Computed values

Crystal & System & Functional & Remark & Result \\
\hline
β-Si$_3$N$_4$(0001) (NH$_2$: 6.0 nm⁻², NH: 6.0 nm⁻²) & etch step (*N)2SnF2 + HCl(g) → (*N)SnClF2 + *NH (HCl breaking the Sn-N back bond; once the site has reacted with 1 HF; Sn in place of the reacting Si atom; the site also has a dative bond to *NH2), cell area 1.50 nm² & rev-vdW-DF2//r2SCAN+rVV10 & r2SCAN+rVV10 missed its lab check on barriers; a higher saddle may lie on the way & ΔE$_{TS}$ vs. isolated reactants 1.90 eV; reverse barrier from an intermediate 2.37 eV \\
amorphous Al$_2$O$_3$ surface with an OH density of 7.2 nm⁻² & reaction [C5H9O2]* + MoCl5 → Cl* + [C5H9O2]MoCl4 at a full inhibitor layer of pivalic acid (bound by tBuCOOH + OH* → C5H9O2* + H2O; 3.6 per nm²), less one molecule per cell,, surface cell area 1.11 nm² & rev-vdW-DF2//r2SCAN+rVV10 & not checked against measurements; from a constrained structure, not a true saddle; one patch of a glass that a learned potential made; the slab has a lower form & saddle-point energy relative to the isolated reactants 0.42 eV; energy barrier with respect to the adsorbed state 1.13 eV \\
monoclinic ZrO$_2$(-111), hydroxylated (4.5 bridging OH per nm²) & reaction O-H* + Ru(EtCp)2 → O-Ru(EtCp)* + EtCpH (Ru(EtCp)2 = bis(ethylcyclopentadienyl)ruthenium) at a full inhibitor layer of acetic acid (bound by AcOH + OH* → C2H3O2* + H2O; 4.5 per nm²), less one molecule per cell,, surface cell area 1.33 nm² & HSE06-D3(BJ)//r2SCAN+rVV10 & not checked against measurements & saddle-point energy relative to the isolated reactants 2.03 eV; energy barrier with respect to the adsorbed state 3.28 eV; change in transition-state energy on inhibition, inhibited minus uninhibited, most favourable site on each surface 1.25 eV; E(adsorbed products) − E(separated reactants) 1.19 eV; ΔE$_r$ for non-interacting reactants going to non-interacting products 1.49 eV \\
bare Ru(0001) & reaction [I]* + HfCp(NMe2)3 → NMe2* + [I]Hf(C5H5)(NMe2)2 (HfCp(NMe2)3 = (cyclopentadienyl)tris(dimethylamido)hafnium) at a full inhibitor layer of iodoethane (bound by EtI → C2H4* + I* + ½ H2; 2.5 per nm²), 1.57 nm² cell & r2SCAN+rVV10 & not checked against measurements; from a constrained structure, not a true saddle & saddle-point energy relative to the isolated reactants 1.49 eV; energy barrier with respect to the adsorbed state 2.43 eV \\
amorphous HfO$_2$ surface with an OH density of 6.7 nm⁻² & reaction O-H* + Hf(MeCp)2Me2 → O-Hf(MeCp)2Me* + CH4 (Hf(MeCp)2Me2 = dimethylbis(methylcyclopentadienyl)hafnium) at a full inhibitor layer of aniline (bound by aniline + OH* → C6H6N* + H2O; 4.2 per nm²), less one molecule per cell,, surface cell area 1.19 nm² & r2SCAN+rVV10 & not checked against measurements; a surface atom is drawn up, over an unknown barrier; an unconfirmed saddle; one patch of a glass that a learned potential made & saddle-point energy relative to the isolated reactants 1.36 eV; energy barrier with respect to the adsorbed state 2.19 eV; change in transition-state energy on inhibition, inhibited minus uninhibited, most favourable site on each surface 1.87 eV \\
amorphous SiBCN with 8% H (modelled as Si28B24N54C8H10) & reaction Si-C + H2O → Si-OH + H-C of one molecule with one Si-C bond, lowest found in a search over such bonds & PBE0-D3(BJ) on r2SCAN+rVV10 geometries & barely checked against measurements; the glass is a bond-switching model; this glass's gap and easiest reactions may be those of defects; probably about 0.2 eV too low, to judge by coupled cluster on molecules; the molecule may have easier ways to react; a higher saddle may lie on the way & saddle-point energy (isolated molecule + pristine glass taken as zero) -0.40 eV \\
amorphous hydrogenated silicon carbonitride (a-SiCN:H) containing 39 at.% hydrogen (Si$_{36}$N$_{22}$C$_{28}$H$_{54}$ model) & reaction Si-H + HBr → Si-Br + H2 of one molecule with one Si-H bond, lowest value found among bonds of this type & PBE0-D3(BJ) on r2SCAN+rVV10 geometries & barely checked against measurements; the glass is a bond-switching model; probably about 0.2 eV too low, to judge by coupled cluster on molecules & saddle-point energy (isolated molecule + pristine glass taken as zero) 0.30 eV \\
methylated amorphous SiO2 (a model of SiOCH), with 2.8 Si-CH3 and 1.4 OH per nm² & reaction O-H* + Ru(tmm)(CO)3 → O-Ru(CO)3(tmm·H)* (Ru(tmm)(CO)3 = tricarbonyl(trimethylenemethane)ruthenium) at a full inhibitor layer of butyltrihydroxysilane (bound by Si(nBu)(OH)3 → SiC4H11O3* + H*; 2.8 per nm²), less one molecule per cell,, 1.45 nm² cell & rev-vdW-DF2//r2SCAN+rVV10 & not checked against measurements; a higher saddle may lie on the way; a surface atom is drawn up, over an unknown barrier; an unconfirmed saddle; one patch of a glass that a learned potential made; the slab may have a lower form & saddle-point energy relative to the isolated reactants 1.08 eV; energy barrier with respect to the adsorbed state 1.75 eV; change in transition-state energy on inhibition, inhibited minus uninhibited, most favourable site on each surface 0.61 eV \\
bare Co(0001) slab & reaction CoCp2 → C10H9Co* + H* (by C-H scission; CoCp2 = bis(cyclopentadienyl)cobalt), surface cell area 0.84 nm² & optB88-vdW//r2SCAN+rVV10 & r2SCAN+rVV10 missed its lab check on barriers & saddle-point energy relative to the isolated reactants -1.02 eV \\
bare Mo(110) slab & reaction Mo(NtBu)2(NMe2)2 → Mo(NtBu)(NMe2)2* + NtBu* (Mo(NtBu)2(NMe2)2 = bis(tert-butylimido)bis(dimethylamido)molybdenum) at a full inhibitor layer of butanethiol (bound by BuSH → C4H9S* + ½ H2; 5.9 per nm²), surface cell area 1.54 nm² & r2SCAN+rVV10 & not checked against measurements; a surface atom is drawn up, over an unknown barrier; the top may be a constrained point on the way into the layer & saddle-point energy relative to the isolated reactants 8.41 eV; change in transition-state energy on inhibition, inhibited minus uninhibited, most favourable site on each surface 13.24 eV \\
amorphous TiO$_2$ surface with an OH density of 4.1 nm⁻² & reaction O-H* + Ru(tmm)(CO)3 → O-Ru(CO)3(tmm·H)* (Ru(tmm)(CO)3 = tricarbonyl(trimethylenemethane)ruthenium) at a full inhibitor layer of butanethiol (bound by BuSH + OH* → C4H9S* + H2O; 2.7 per nm²), surface cell area 1.46 nm² & HSE06-D3(BJ)//r2SCAN+rVV10 & not checked against measurements; a higher saddle may lie on the way; a surface atom is drawn up, over an unknown barrier; an unconfirmed saddle; one patch of a glass that a learned potential made & saddle-point energy relative to the isolated reactants 1.04 eV; energy barrier with respect to the adsorbed state 1.87 eV; change in transition-state energy on inhibition, inhibited minus uninhibited, most favourable site on each surface 0.82 eV \\
bare Pt(111) & reaction [C2H5O]* + Ru(tmm)(CO)3 → [C2H5O]Ru(tmm)(CO)2* + CO (Ru(tmm)(CO)3 = tricarbonyl(trimethylenemethane)ruthenium) at a full inhibitor layer of ethanol (bound by EtOH → C2H5O* + ½ H2; 4.2 per nm²), 1.67 nm² cell & r2SCAN+rVV10 & not checked against measurements; an unconfirmed saddle; the reference layer relaxed to a lower form & saddle-point energy relative to the isolated reactants 1.17 eV; energy barrier with respect to the adsorbed state 1.69 eV \\
Si$_2$N$_2$O in the amorphous state & reaction Si-O + HBr → Si-Br + H-O of one molecule with one Si-O bond, attack on Si bonded to 1 O and 3 N, cleaving one typical 1.64 Å bond to O that bridges 2 Si at 126° & rev-vdW-DF2 on r2SCAN+rVV10 geometries & barely checked against measurements; a learned potential made the glass; probably about 0.2 eV too low, to judge by coupled cluster on molecules; the highest of 2 saddles & saddle-point energy (isolated molecule + pristine glass taken as zero) 2.98 eV; activation energy relative to the molecule's lowest-energy state next to the bond 2.68 eV \\
a-MoO$_3$ with 4.1 OH/nm² (Mo native oxide model) & reaction O-[C6H11]* + MoCl5 → O-MoCl4* + [C6H11]Cl at a full inhibitor layer of 3-hexyne (bound by hexyne + H* → C6H11*; 2.7 per nm²), surface cell area 1.46 nm² & HSE06-D3(BJ)//r2SCAN+rVV10 & not checked against measurements; a structure isn't fully relaxed; from a constrained structure, not a true saddle; one patch of a glass that a learned potential made & saddle-point energy relative to the isolated reactants 2.08 eV; energy barrier with respect to the adsorbed state 2.77 eV \\
bare Cu(111) slab & reaction Hf(NMe2)4 → Hf(NMe2)3* + NMe2* (Hf(NMe2)4 = tetrakis(dimethylamido)hafnium) at a full inhibitor layer of benzotriazole (bound by benzotriazole → C6H4N3* + ½ H2; 4.7 per nm²), less one molecule per cell,, surface cell area 1.48 nm² & rev-vdW-DF2//r2SCAN+rVV10 & not checked against measurements; from a constrained structure, not a true saddle; the inhibitors move aside, over an unknown barrier & saddle-point energy relative to the isolated reactants 2.47 eV; energy barrier with respect to the adsorbed state 3.00 eV \\
bare W(110) & reaction MoCl5 → MoCl4* + Cl* at a full inhibitor layer of p-toluidine (bound by toluidine → C7H8N* + ½ H2; 2.0 per nm²), 1.48 nm² cell & r2SCAN+rVV10 & not checked against measurements; the inhibitors move aside, over an unknown barrier & saddle-point energy relative to the isolated reactants -0.14 eV; change in transition-state energy on inhibition, inhibited minus uninhibited, most favourable site on each surface 6.62 eV; E(adsorbed products) − E(separated reactants) -1.26 eV \\